bixbyite In2O3, P substituting for In, defect on 24d at 0.28, 0, 0.25, under the growth conditions where it forms most easily by r²SCAN with HSE06 band edges (remark: further charges may be stable) => defect formation energy ΔHD,q (q = +2, EF = EV) -3.53 eV, defect formation energy ΔHD,q (q = +1, EF = EV) -1.04 eV, defect formation energy ΔHD,q (q = 0, EF = EV) 1.53 eV
half-Heusler NiSbSc, O substituting for Sb, growth conditions giving the lowest defect formation energy by r²SCAN with HSE06 band edges => defect formation energy ΔHD,q (q = +1, EF = EV) 5.37 eV, defect formation energy ΔHD,q (q = 0, EF = EV) 5.22 eV, defect formation energy ΔHD,q (q = -1, EF = EV) 5.36 eV